## rhombohedral calcium nickel silicide Ca3Ni7Si2 (R-3m, rhombohedral)
r2SCAN meta-GGA results
heat of formation: -0.4 eV per atom